DFT results

According to r²SCAN+rVV10, one H2O molecule in amorphous SiO2 of low density (at one cell's lowest site, centred 2.99 Å from the nearest atom of the undisturbed glass, closest contact H to O 2.39 Å, at rest) (remark: the glass is a bond-switching model) has a net AIM charge on the molecule of -0.01 e, a greatest distance between bonded atoms of the molecule of 0.969 Å, a max. glass-atom displacement of 0.11 Å and a strain energy of the glass network of 0.04 eV.